[HSE06] an O vacancy with added 2 H near the interface of orthorhombic Hf0.5Zr0.5O2(100) on amorphous SiO2, 0.7 Å into the orthorhombic Hf0.5Zr0.5O2 from interface 1 (remark: one site in one model; a metastable level; this method missed its lab check): trap energy above the o-Hf₀.₅Zr₀.₅O₂ valence band maximum, +2/+1 transition = 5.02 eV, trap energy above the o-Hf₀.₅Zr₀.₅O₂ valence band maximum, +1/0 transition = 3.62 eV